DFT results

## Ta2Nb3C2N3 (#156), neutral vacancy on the Nb sublattice (site 2 of 3), pure-element reservoirs, 40-atom supercell
HSE results
remark: doubtful: it includes the strain energy of another functional's geometry
ΔEf: 4.41 eV

## Nb5Se4 (#87), Gd replacing Nb (12-fold site), on 1 of 15 sublattice sites
r²SCAN results
ΔE_sub: 0.85 eV

## Nb2W4Mo3 (#164), (10-10) slab, 7.8 Å slab
BLYP results
work function φ: 3.75 eV

## Ag7Cu (#65)
r²SCAN results
volume: 16.6 A^3/atom

## ScGe2 (#63), (001) slab, 9.4 Å slab
r2SCAN+SOC results
work function φ: 4.12 eV

## Ba2AgSbO6 (#87), (100) slab, 5.6 Å slab
MS0 results
valence band maximum below the vacuum level: 5.44 eV

## ordered Sn0.125Ge0.875 (#44), neutral vacancy on the Ge sublattice (site 5 of 7), supercell of 32 atoms
GGA-PBEsol results
average DOS within approximately ±0.4 eV of the Fermi level: 0.224 states/eV per atom

## Pd5AgSn3 (#193), (11-20) slab, 7.9 Å slab
r2SCAN+rVV10 results
surface energy γ: 1.45 J/m2